| Formula | System | Theory | Remark | Isotropic ⁹¹Zr hyperfine coupling a [MHz] |
|---|---|---|---|---|
| m-zirconia | pair made of a Nb-for-Zr substitution and a C-for-O substitution, charge 0, spin 1/2, on the O site with 4 Zr at a mean 2.21 Å, about C1 symmetry, nucleus: Zr with 6 O at 2.04 to 2.32 Å and 1 C at 2.27 Å, 2.27 Å from the atom with the most spin | r²SCAN on HSE06 geometries | hardly checked against measurements for such a metal; this charge is never the stable one; the isotropic part is numerically unsure by about 3 MHz; the isotropic part lacks core polarization; in a test radical the isotropic part was over 25% off the all-electron value | -20.0 |